First-principles data

Within r2SCAN+rVV10//rev-vdW-DF2, the reaction H2* → 2 H* on Ru(0001) precovered with 2.0 CH2CHCHCH2 per nm² (1.02 nm² cell) (remark: the same calculation in rev-vdW-DF2 missed its lab check on clean surfaces' barriers; an adsorbed state may be short-lived) is found to have an E_TS − E_IS, with the adsorbed reactant as initial state of 0.02 eV.
Within optB88-vdW//rev-vdW-DF2, *AlH₃Cl → *AlH₂Cl + *H over Cu(111) (remark: the same calculation in rev-vdW-DF2 missed its lab check) is found to have an E_TS − E_IS, with the adsorbed reactant as initial state of 0.12 eV.
Within rev-vdW-DF2, the reaction Al(N(CH3)2)Cl* → Al(N(CH3)2)* + Cl* on Al/Ni-terminated NiAl(110) (remark: this method missed its lab check) is found to have an E_TS − E_IS, with the adsorbed reactant as initial state of 1.00 eV.
Within optB88-vdW//rev-vdW-DF2, the reaction CH3CH(C)NC(CH3)O* → CH3C(O)N* + CH3CHC* on Co(0001) (remark: the same calculation in rev-vdW-DF2 missed its lab check) is found to have an E_TS − E_IS, with the adsorbed reactant as initial state of 0.81 eV.
Within optB88-vdW//rev-vdW-DF2, the reaction Al(Me-amd)(C2H5)* → Al(C2H5)* + Me-amd* on Al-terminated θ-CuAl2(001) (Me-amd: N,N'-dimethylacetamidinate) (remark: the same calculation in rev-vdW-DF2 missed its lab check; the saddle has no imaginary mode on a rigid slab; DFT didn't follow the whole path) is found to have an E_TS − E_IS, with the adsorbed reactant as initial state of 0.86 eV.
Within RPBE//rev-vdW-DF2, the reaction Al(CH3CH(CH2)CH3)3F* → Al(CH3CH(CH2)CH3)2F* + CH3CH(CH2)CH3* on Al-terminated Al3Ta(110) (remark: the barrier may be too low, as DFT didn't follow the whole path) is found to have an E_TS − E_IS, with the adsorbed reactant as initial state of 0.57 eV.
Within RPBE//rev-vdW-DF2, dissociation of adsorbed Si₂Cl₆ into 2 adsorbed SiCl₃ on the Si-terminated TaSi₂(101̄2) surface (remark: a lower path, on which other bonds change too, may exist; DFT didn't follow the whole path; the reactant is unbound in this method, so this means little) is found to have an E_TS − E_IS, with the adsorbed reactant as initial state of 1.25 eV.
the reaction Ir(acac)3* → Ir(acac)2* + acac* on Si-terminated IrSi(011) (axes b < a < c) (acac: acetylacetonate) was studied in r2SCAN+rVV10//rev-vdW-DF2 (remark: the same calculation in rev-vdW-DF2 missed its lab check; DFT didn't follow the whole path), where its E_TS − E_IS, with the adsorbed reactant as initial state equals 1.10 eV and its E_TS relative to the gas-phase reactant equals -1.43 eV.
Within rev-vdW-DF2, the dissociation step *CHCCHCHC → *CCHCHC + *CH on the (111) facet of Rh (remark: this method missed its lab check) is found to have an E_TS − E_IS, with the adsorbed reactant as initial state of 0.83 eV.
the reaction Ru(CH3C(CH2)C(CH2)CH2)(CO)3* → Ru(CO)3* + CH3C(CH2)C(CH2)CH2* on Ru/Si-terminated CsCl-type RuSi(110) was studied in r2SCAN+rVV10//rev-vdW-DF2 (remark: the same calculation in rev-vdW-DF2 missed its lab check), where its E_TS − E_IS, with the adsorbed reactant as initial state equals 0.96 eV.
*SiBr₃ → *SiBr₂ + *Br over W(110) was studied in r2SCAN+rVV10//rev-vdW-DF2 (remark: the same calculation in rev-vdW-DF2 missed its lab check; a reactant or product has no intact minimum; further bonds break past the saddle), where its E_TS − E_IS, with the adsorbed reactant as initial state equals 0.00 eV.
Within optB88-vdW//rev-vdW-DF2, the reaction Si(CH3)3(OC(CF3)(CHC(CF3)(O)))* → hfac* + Si(CH3)3* on Ir(111) (hfac: hexafluoroacetylacetonate) (remark: the same calculation in rev-vdW-DF2 missed its lab check) is found to have an E_TS − E_IS, with the adsorbed reactant as initial state of 1.21 eV and an E_TS relative to the gas-phase reactant of -0.94 eV.